Calculated properties

| formula | system | functional | remark | Li 1s binding energy minus that of lithium substituting for gallium in charge state -2 [eV] | initial-state component of the Li 1s XPS chemical shift, referenced to lithium substituting for gallium in the -2 charge state [eV] | final-state component of the Li 1s CLS (vs. Li_Ga with q = -2) [eV] |
|---|---|---|---|---|---|---|
| beta-Ga₂O₃ | Li-Li pair (Li_Ga–Liᵢ), charge -1, on the Ga site with 6 O at 1.94 to 2.08 Å, atom: Li with 4 O at 1.80 to 1.99 Å, 1 Li at 2.16 Å and 1 Ga at 2.33 Å, part of the defect | r2SCAN ΔSCF | such values missed their lab check, which had only other elements | 0.56 | 0.98 | -0.42 |